DFT results

r2SCAN+D3(BJ) gives TaWV₂S₈ in Pmm2 (FM ordering) a lattice parameter a of 3.217 Å, a unit-cell edge length b of 12.13 Å, a unit cell dimension c of 5.576 Å, a ρ_calc of 5.517 g cm⁻³ and a ⟨d_NN⟩ of 2.384 Å.